First-principles data

Q: What does r2SCAN+rVV10 give for a polar o-phase (Pca21) ZrO₂ (110) film with 5 layers of metal ions and vacuum on both sides (polar c axis, bare surfaces) (remark: not checked against measurements)?
A: The mean d(M–O_2c) on the lower-E_vac face is 2.02 Å, the average Bader charge of O bonded to 2 cations at the surface with the lower vacuum level is -1.26 e, the mean d(M–O_3c) on the lower-E_vac face is 2.12 Å and the average Bader charge of O bonded to 3 cations at the surface with the lower vacuum level is -1.32 e.

Task: estimate the r2SCAN+rVV10 result for a free-standing (100) film of 3 cation layers cut from antipolar orthorhombic (Pbca) HfO2 (indexed on a 10.0 × 5.2 × 5.0 Å cell, bare) (remark: not checked against measurements; it may have no barrier to the lower form; only metastable).
Answer: mean d(M–O_2c) on the lower-E_vac face 1.98 Å, average Bader charge of O bonded to 2 cations at the surface with the lower vacuum level -1.23 e, mean d(M–O_4c) on the lower-E_vac face 2.22 Å and average Bader charge of O bonded to 4 cations at the surface with the lower vacuum level -1.36 e

Q: What does r2SCAN+rVV10 give for a free-standing (011) film of 8 cation layers cut from polar orthorhombic (Pca21) Hf0.5Zr0.5O2 (polar axis c, Hf and Zr in alternate planes, with 2 × (OH⁻ added on the positive face and H⁺ added on the negative face) per 37 Å² cell) (remark: not checked against measurements)?
A: The mean cation–O bond length for 2-coordinate O on the negatively polarized surface is 2.04 Å, the ⟨q_Bader⟩ of O bound to 2 cations at the P− face is -1.30 e, the mean cation–O bond length for 3-coordinate O on the negatively polarized surface is 2.14 Å, the ⟨q_Bader⟩ of O bound to 3 cations at the P− face is -1.32 e, the mean bond length ⟨d⟩ between OH and its 2 cation neighbours on the face with negative bound charge is 2.21 Å and the average QTAIM charge of OH with 2 cation neighbors at the surface with negative polarization charge is -0.73 e.